DFT results

At the GW (G0W0 from r²SCAN) level, Li2Ba2ZrS5 (C2/m) shows a calculated Eg^dir of 2.676 eV.
At the MS-PBEl level, Mo2CrMn3 (R-3m) (+1% biaxial strain in the (0001) plane) shows a calculated Eg of 0.0 eV.
At the optB88-vdW level, KGeO₆I (P312, trigonal) (+2.4% [11̄00] uniaxial strain) shows an energy difference ΔE with respect to the unstrained lattice of 3.287 meV atom⁻¹ and a uniaxial stress (+ tensile, − compressive) of 2.806 GPa.
According to PBEsol+U, Cu₂NiSiO₄ (P2/m, monoclinic) has a magnetic moment per atom of 0.2 Bohr magnetons per atom.